Simulation summary

Formula  Symmetry  Functional  Result
C3H9AlCl3P  P21/m  r2SCAN+rVV10  Al 3p orbital occupancy per atom 1.5; C 2p orbital occupancy per atom 3.6; occupied C 2p band centre relative to the VBM -3.58 eV; P 3p orbital occupancy per atom 2.9; H 1s orbital occupancy per atom 0.7; occupied H 1s band centre relative to the VBM -5.08 eV
Rb$_3$Y$_2$(BO$_3$)$_3$  Pna2$_1$  r²SCAN  Rb 4p orbital occupancy per atom 5.9; occupied Rb 4p band centre relative to the VBM -9.24 eV; Y 4d orbital occupancy per atom 1.2; occupied Y 4d band centre relative to the VBM -2.93 eV; B 2p orbital occupancy per atom 1.1; occupied B 2p band centre relative to the VBM -3.91 eV
RbNa$_2$Au$_3$As$_2$  R$\bar{3}$m  r2SCAN+rVV10  Rb 4p orbital occupancy per atom 6.0; occupied Rb 4p band centre relative to the VBM -12.00 eV; Au 5d orbital occupancy per atom 9.7; occupied Au 5d band centre relative to the VBM -4.53 eV; As 4s orbital occupancy per atom 1.8; occupied As 4s band centre relative to the VBM -10.82 eV
Rb$_4$MoF$_{10}$  Cm  r²SCAN  Rb 4p orbital occupancy per atom 6.0; occupied Rb 4p band centre relative to the VBM -7.92 eV; Mo 4d orbital occupancy per atom 2.9; occupied Mo 4d band centre relative to the VBM -6.08 eV; F 2p orbital occupancy per atom 5.6; occupied F 2p band centre relative to the VBM -2.92 eV
Zr$_2$AlAs  Amm2  r²SCAN  As 4p orbital occupancy per atom 3.7; mean energy of the filled arsenic 4p states measured from the Fermi level -4.75 eV
KSbO$_3$  Pn$\bar{3}$  r²SCAN  O 2p orbital occupancy per atom 5.1; occupied O 2p band centre relative to the VBM -1.88 eV
Ni$_5$Pt$_7$  Cmmm  r²SCAN  Ni 3d orbital occupancy per atom 8.7; mean energy of the filled nickel 3d states measured from the Fermi level -2.16 eV; Pt 5d orbital occupancy per atom 9.0; mean energy of the filled platinum 5d states measured from the Fermi level -3.58 eV
La$_3$Ru$_2$Cu$_2$Ge$_4$  Immm  r²SCAN  La 5d orbital occupancy per atom 2.1; mean energy of the filled lanthanum 5d states measured from the Fermi level -2.39 eV; La 4f orbital occupancy per atom 0.2; mean energy of the filled lanthanum 4f states measured from the Fermi level -1.75 eV; Ru 4d orbital occupancy per atom 7.4; mean energy of the filled ruthenium 4d states measured from the Fermi level -2.20 eV
La$_3$Pd$_2$Si$_3$  Cmcm  r²SCAN  Si 3p orbital occupancy per atom 3.0; mean energy of the filled silicon 3p states measured from the Fermi level -2.20 eV
Mn2Rh5AlB2  P4/mbm  r²SCAN  Mn 3d orbital occupancy per atom 5.4; mean energy of the filled manganese 3d states measured from the Fermi level -2.96 eV; Rh 4d orbital occupancy per atom 8.3; mean energy of the filled rhodium 4d states measured from the Fermi level -3.04 eV; Al 3p orbital occupancy per atom 2.2; mean energy of the filled aluminum 3p states measured from the Fermi level -3.78 eV
Sr$_4$Rh$_9$Ga$_5$  R$\bar{3}$m  r²SCAN  Rh 4d orbital occupancy per atom 8.5; mean energy of the filled rhodium 4d states measured from the Fermi level -1.98 eV; Ga 4s orbital occupancy per atom 1.2; mean energy of the filled gallium 4s states measured from the Fermi level -6.78 eV; Ga 4p orbital occupancy per atom 2.1; mean energy of the filled gallium 4p states measured from the Fermi level -3.02 eV
IrF$_5$  C2/c  r2SCAN+rVV10  Ir 5d orbital occupancy per atom 6.1; occupied Ir 5d band centre relative to the VBM -4.53 eV; F 2p orbital occupancy per atom 5.4; occupied F 2p band centre relative to the VBM -4.18 eV
RbPbScCl$_6$  P$\bar{3}$1c  r2SCAN+rVV10  Rb 4p orbital occupancy per atom 6.0; occupied Rb 4p band centre relative to the VBM -8.67 eV; Pb 6s orbital occupancy per atom 2.0; occupied Pb 6s band centre relative to the VBM -5.55 eV; Pb 6p orbital occupancy per atom 1.2; Sc 3d orbital occupancy per atom 1.5
C12H6F2N2O4Zn  Fdd2  r2SCAN+rVV10  N 2p orbital occupancy per atom 3.7; occupied N 2p band centre relative to the VBM -4.76 eV; H 1s orbital occupancy per atom 0.7; occupied H 1s band centre relative to the VBM -6.12 eV; F 2p orbital occupancy per atom 5.3; occupied F 2p band centre relative to the VBM -5.98 eV
SrMnGe  P4/nmm  r2SCAN+rVV10  Mn 3d orbital occupancy per atom 5.5; occupied Mn 3d band centre relative to the VBM -3.46 eV; Ge 4s orbital occupancy per atom 1.6; occupied Ge 4s band centre relative to the VBM -8.53 eV; Ge 4p orbital occupancy per atom 4.1; occupied Ge 4p band centre relative to the VBM -2.23 eV
Rb3Ac2USe6  C2/m  r2SCAN+rVV10  U 5f orbital occupancy per atom 3.2; occupied U 5f band centre relative to the VBM -0.11 eV; Se 4p orbital occupancy per atom 4.8; occupied Se 4p band centre relative to the VBM -3.14 eV